First-principles data

YBiOS2 in P4/nmm, #129
functional: vdW-DF3-opt2
volume: 21.3 Å³ per atom

(111)-oriented Mn2C surface in Pbcn, #60
functional: DFT-r2SCAN
surface energy: 1.90 J/m²

GaSnSb in P63/mmc
functional: r²SCAN+rVV10
density: 5.56 g/cm³
energy above competing phases: 77 meV/atom
cohesive energy: 3.16 eV/atom
states at Fermi level: 0.01 per eV per atom

BaP3 in C2/m
functional: diffusion Monte Carlo on cohesion (with LDA's fixed nodes)
cohesive energy by diffusion Monte Carlo: 3.69 eV per atom